C₂H₅* → C₂H₄* + H* on the Si-terminated Mo₃Si(110) surface by rev-vdW-DF2 (remark: not checked against measurements) -> energy change of the surface reaction, each species adsorbed on its own 0.70 eV
adlayer of acac on Al-terminated θ-CuAl2(001), 1.46 nm² cell, acac: acetylacetonate by RPBE//rev-vdW-DF2 (remark: not checked against measurements; the surface itself rearranges) -> integral formation energy per adsorbate at 1.4 nm⁻² coverage, vs. CH₄(g), H₂O(g) and H₂(g) 4.65 eV, integral formation energy per adsorbate at 2.7 nm⁻² coverage, vs. CH₄(g), H₂O(g) and H₂(g) 4.87 eV, integral formation energy per adsorbate at 3.4 nm⁻² coverage, vs. CH₄(g), H₂O(g) and H₂(g) 5.42 eV, integral formation energy per adsorbate at 4.1 nm⁻² coverage, vs. CH₄(g), H₂O(g) and H₂(g) 5.93 eV
C on S's site beside C on S's site in the same plane in free-standing monolayer 2H-MoS2 by rev-vdW-DF2 -> preferred charge state when the Fermi level lies at the middle of the band gap 0.00 e
the gas-phase dissociative electron attachment e⁻ + GeMe2(NH2)2 → GeMe(NH2)2⁻ + CH3 by ωB97M-V//ωB97X-D3(BJ) (remark: not checked against measurements) -> 0 K thermochemical threshold energy 1.93 eV
3C-SiC (F-43m), interstitial Au, charge +1 by DFT-HSE06 (remark: from a small supercell, whose images affect the defect strongly) -> on-site spring constant k_min of gold in the most compliant direction 4.9 eV/Å², middle eigenvalue of the on-site force-constant matrix of Au 18.9 eV/Å², on-site spring constant k_max of gold in the direction of greatest stiffness 26.8 eV/Å²
amorphous In-Ga-Zn oxide (In:Ga:Zn = 1:3:2), Ga atom (bonded to 4 O; 3.96 Å from the defect) at an O vacancy holding one H (charge -1; as H on metal; the missing O was bonded to 1 In, 1 Ga and 1 Zn; nearest metals Zn at 1.8 Å, In at 2.3 Å, Ga at 2.8 Å, Zn at 3.2 Å and Ga at 3.5 Å) by HSE06 on r2SCAN geometries (remark: such values missed their lab check; a learned potential made the glass; metals trap two of the electrons, and in HSE06 such forms are almost never as stable as charge +1; includes a lasting rearrangement of the glass) -> ⁷¹Ga quadrupolar coupling constant C_Q -29.6 MHz
anatase cell of 8 TiO₂ units with 1 Al and 1 P occupying Ti positions, lowest-energy configuration found, zero stress by DFT-PBEsol (remark: the same calculation in r2SCAN+rVV10 missed its lab check; these methods wrongly put other TiO2 phases below rutile) -> E_rel (rutile reference) -47.7 meV per formula unit
clean InP(110) surface, C atom (in C2H6N; bonded to 3 H and N; one of 2 alike) of the adsorbed product of the step SiMe3(NMe2) → SiMe3* + NMe2*, θ = 0.68 nm⁻² by HSE06 ΔSCF on r2SCAN+rVV10 geometries (remark: its lab check passed, but had no case like this; the product may have lower forms) -> C 1s binding energy (referenced to the vacuum level of the adsorbate-free surface, calibrated to one measured line) 289.54 eV